Computed values

formula, method, "B–Cl distance in the transition state, breaking bond [angstrom]", "magnitude of the imaginary vibrational wavenumber at the saddle point, slab kept rigid [cm⁻¹]", "Q_ads^TS (Bader, net) [e]", "ZPE correction to E_a,fwd [eV]"
the reaction BHCl* → BH* + Cl* on Rh(111), rev-vdW-DF2, 2.01, 81, -0.05, -0.02
decomposition of surface-bound BHCl2 to surface-bound BHCl and chlorine adatom on Cu(111), rev-vdW-DF2, 2.31, 188, -0.58, -0.03